At the r2SCAN level, FeHf2Si in Cmcm, orthorhombic shows a magnetization of 0.12 T and a spin polarization at the Fermi level of 6 %.

According to r2SCAN, Mn5Co4Ru in P4/mmm has a magnetization of 1.91 T and a spin polarization at the Fermi level of 76 %.